Calculations on the (100) face of tetragonal Ga₃ZnCa in I4mm (thickness t = 8.3 Å) with LDA yield a DOS near EF (about ±0.2 eV) of 0.485 states/eV per atom.